the aqueous cleavage of the Al-O bond of Al(OH)2(H2O)-OSi(OH)3 (a cluster model of a silicate of Al) by water (helped by NH3), 3 further explicit waters, etchant at 1 mol/L, hydrolysis by PBE0-D3(BJ)/SMD//B3LYP-D4 (remark: this method missed its lab check; the metal has fewer neighbors than in many solids, so may react far more easily than its film; the metal may hold too few waters; ωB97M-V's barriers on metals are below measured ones; forms with a further bridge, which can be much lower, were left out) -> Gibbs energy barrier at 25 °C (largest rise from the reactants or any minimum reached first) 83.4 kJ/mol, log10 of the Eyring rate per bond in s⁻¹ (25 °C, 1 mol/L of etchant) -1.8
wurtzite-structure ZnO containing 4.17 at.% sodium and 4.17 at.% aluminum relative to total cations, stress-free, one quasi-random Zn44Na2Al2O48 cell by r²SCAN+rVV10 -> mean Bader charge of Zn 1.29 e, mean Bader charge of Na 0.85 e, mean Bader charge of Al 2.56 e, mean Bader charge of O -1.32 e